First-principles data

Calculations on gas-phase ligand exchange between Co(CH₂CHCH₂)(CO)₃ and AlH(CH₃)₂ to form CoH(CO)₃ and Al(CH₂CHCH₂)(CH₃)₂ with PW6B95-D3(BJ)//ωB97X-D3(BJ) (remark: not checked against measurements) yield an enthalpy change from reactants to products at 298 K of 42.0 kJ mol⁻¹.